We ran HSE on a Ru dopant on an Ir site (9-fold site) in Ir5Sn7 (No. 107) (sublattice concentration 1/15) and found that its substitutional energy is 0.41 eV.

We ran GGA-PBEsol on a Hg dopant on an Al site in TaCo2Al (No. 225) (sublattice concentration 1/8) and found that its substitutional energy is 1.88 eV.

We ran MACE-MPA-0 (machine-learned potential) on a Ni dopant on a Co site in L21 NbCo2Al (sublattice concentration 1/16) and found that its substitutional energy is 0.05 eV.

When a P dopant on a Se site (site 4 of 4) in Ga3Se2S (No. 156) (sublattice concentration 1/12) is calculated with PET-OMat-S (machine-learned potential) (remark: doubtful: it includes the strain energy of another functional's geometry), the substitutional energy is 1.47 eV.

When a Ti dopant on a Hf site (site 2 of 2) in Hf2Pt3Ni3 (No. 194) (sublattice concentration 1/12) is calculated with r²SCAN+rVV10, the substitutional energy is 0.55 eV.

We ran GGA-PBEsol on a Ga dopant on a Zn site (site 6 of 6) in CdZn3S2Te2 (No. 8) (sublattice concentration 1/12) and found that its substitutional energy is 0.85 eV.

When a Cd dopant on an Au site in Au2ZnGa2 (No. 194) (sublattice concentration 1/12) is calculated with HSE, the substitutional energy is 0.80 eV.

When a Ru dopant on a Fe site in FeMnAl2 (No. 123) (sublattice concentration 1/8) is calculated with SevenNet-l3i5 (machine-learned potential), the substitutional energy is -0.39 eV.

When a Ca dopant on a Sr site (14-fold site) in Sr5Bi2O2 (No. 123) (sublattice concentration 1/20) is calculated with HSE (remark: doubtful: it includes the strain energy of another functional's geometry), the substitutional energy is -0.20 eV.

When a Ga dopant on an Al site (site 5 of 5) in CoPtNi3Al5 (No. 99) (sublattice concentration 1/20) is calculated with GGA-PBEsol, the substitutional energy is 0.51 eV.

When Cd substituting for Al in cubic Laves phase LaAl2 (Fd-3m) (1 in 32) is calculated with r²SCAN, the substitutional energy is 0.33 eV.

We ran optB88-vdW on an Y dopant on a Sr site in Sr2AuBiO6 (No. 12) (sublattice concentration 1/10) (remark: doubtful: it includes the strain energy of another functional's geometry) and found that its substitutional energy is -2.03 eV.

We ran rVV10 on a P dopant on a Se site (site 1 of 5) in HfSSe (No. 1) (sublattice concentration 1/10) and found that its substitutional energy is 1.84 eV.

We ran r²SCAN+D3(BJ)-ATM on a Ga dopant on an In site in Ag2InBSe4 (No. 82) (sublattice concentration 1/4) (remark: doubtful: it includes the strain energy of another functional's geometry) and found that its substitutional energy is -0.03 eV.

When Fe substituting for Cu in Mg2NiCu (Fm-3m) (1 in 8) is calculated with SCAN+rVV10 (remark: doubtful: it includes the strain energy of another functional's geometry), the substitutional energy is 1.17 eV.

When a Sn dopant on a Ga site (site 3 of 5) in Ga5P4Sb (No. 8) (sublattice concentration 1/15) is calculated with PET-MAD-S 1.6+D3(BJ) (machine-learned potential), the substitutional energy is 1.09 eV.

We ran r²SCAN+rVV10 on a Cu dopant on a Ga site in Ba3Ga2Si4 (No. 12) (sublattice concentration 1/6) and found that its substitutional energy is 0.00 eV.

When an Ir dopant on an In site in beta-W-type Nb3In (sublattice concentration 1/8) is calculated with PET-OMAD-S (machine-learned potential), the substitutional energy is -1.50 eV.

We ran OFR2 on a Ti dopant on a Ta site (site 1 of 2) in Ta4Mo3 (No. 166) (sublattice concentration 1/16) (remark: doubtful: it includes the strain energy of another functional's geometry) and found that its substitutional energy is 0.22 eV.

When an Ir dopant on a Pt site in L12 PtNi3 (sublattice concentration 1/8) is calculated with r²SCAN+rVV10 (remark: doubtful: the cells may be in different spin or electronic states, so their differences needn't come from the stated change), the substitutional energy is 0.44 eV.

When a Ge dopant on an Au site in fluorite-type AuAl2 (sublattice concentration 1/8) is calculated with rev-vdW-DF2 (remark: doubtful: it includes the strain energy of another functional's geometry), the substitutional energy is 1.47 eV.

When a Ge dopant on a Si site in MgScAu2Si2 (No. 38) (sublattice concentration 1/8) is calculated with mBEEF (remark: doubtful: it includes the strain energy of another functional's geometry), the substitutional energy is -0.15 eV.

When Sb substituting for As (site 3 of 3) in Ga7P2As5 (I-4m2) (1 in 10) is calculated with GGA-PBEsol, the substitutional energy is 0.65 eV.

We ran r²SCAN+D3(BJ)-ATM on a Si dopant on an O site (next to 1 Mg and 3 Nb) in Mg3Nb6O11 (No. 164) (sublattice concentration 1/22) (remark: doubtful: it includes the strain energy of another functional's geometry) and found that its substitutional energy is 8.27 eV.